First-principles data

1. NaEu2Zn [P4/mmm]: r²SCAN+rVV10 surface energy γ of the lowest-energy face in its most stable termination 0.24 J/m2
2. HgRb6S4 [P63mc]: r²SCAN+rVV10 net magnetization 0.0 μB per atom
3. Fe3Ga16Sc4 [P4/mmm]: DFT (r2SCAN) net magnetization 0.0 μB per atom
4. Al4AuErSi2 [R-3m]: DFT (r2SCAN) √⟨v_F²⟩ 8.50 10⁵ m/s
5. Mn2VGe [Fm-3m], (210) surface: r²SCAN+rVV10 surface energy 1.8 J/m2
6. As3Be3Sc [R-3]: r²SCAN+rVV10 modulus of elasticity in shear 60 GPa, modulus of elasticity in tension 144 GPa
7. Co2Hf3Si3 [Cmcm]: DFT (r2SCAN) formation energy -0.8 eV atom⁻¹
8. Ge2Mg2Rh [C2/m]: DFT (r2SCAN) net magnetization 0.0 μB per atom
9. BiPbTl2 [P4mm]: DFT (PBEsol) modulus of elasticity in shear 11 GPa, modulus of elasticity in tension 31 GPa
10. zinc-blende silicon carbide: DFT (r2SCAN) electron density-of-states effective mass 0.67 m₀, valence-band DOS effective mass 3.29 m₀, smallest splitting between the lowest and next conduction bands near the conduction band minimum 3.08 eV, minimum directional electron effective mass 0.30 m₀, heaviest principal electron mass 0.30 m₀, splitting between the spin-up and spin-down conduction band minima 0.00 eV; vs measured: electron mass 0.31 m_e (zincblende)
11. Hf3O32Sr24W [P4/mmm]: DFT (r2SCAN) (remark: the magnetic order is undecided) maximum local magnetic moment 0.88 Bohr magnetons, magnetisation μ0M 0.02 T, FM stabilisation energy against the most favourable competing order 0.0 meV per magnetic atom
12. MoN2Y [P63/mmc]: DFT (r2SCAN) net magnetization 0.0 μB per atom
13. sodium lanthanum sulfide [I41/amd]: DFT (r2SCAN) optical dielectric constant calculated with r2SCAN 5.01
14. B2Ba2ClO6Y [P21/m]: DFT (r2SCAN) optical dielectric constant calculated with r2SCAN 3.11
15. Ir2Nd5 [C2/c], (100) facet: DFT (r2SCAN) work function 2.6 eV
16. Ni2RuSc8 [C2/m]: DFT (r2SCAN) ρ 4.44 g/cm3, decomposition energy ΔEd (compound minus competing phases) -2 meV per atom, cohesive energy 4.68 eV atom⁻¹, D(EF) 1.10 per eV per atom
17. As2Mg [I4122], chromium atom occupying an arsenic lattice site: the study of a defect (r²SCAN, along one configuration coordinate) full width at half height of the defect luminescence band at room temperature 0.40 eV, Huang–Rhys parameter S of the defect center 69.4
18. B4Mn3Mo3 [Amm2], (122) facet: RPBE (remark: on the MoB side of (122), next to Mn and Mo) RPBE activation energy for N2 dissociation from the gas phase 0.69 eV
19. columbite-type cadmium metatantalate: DFT (r2SCAN) free energy of adsorption ΔG_ads of OH 1.87 eV, free energy change from *OH to *O 2.44 eV, abs(ΔG_O* − ΔG_OH* − 1.6 eV) 0.84 eV
20. HfO24Pb8Ti3Zr4 [I4mm]: r²SCANh volume per atom 14 Å^3/atom
21. HT-GePtTi [Pnma]: DFT (r2SCAN) modulus of elasticity in shear 80 GPa, modulus of elasticity in tension 210 GPa
22. Cd3Se2Te [Cmc21]: r²SCAN+rVV10 formation energy -0.7 eV atom⁻¹
23. Hf5O2 [C2/c], (22-1) facet: DFT (r2SCAN) surface energy 1.9 J/m2
24. lead(II) pyrophosphate [P-1], gap: HSE06, wavelength: 589, thickness: 500: an independent-particle absorption spectrum (r²SCAN, shifted to HSE06's gap) calculated offset of the absorption edge above Eg 0.33 eV, index of refraction n for 589 nm light 1.90, double refraction for 589 nm light 0.023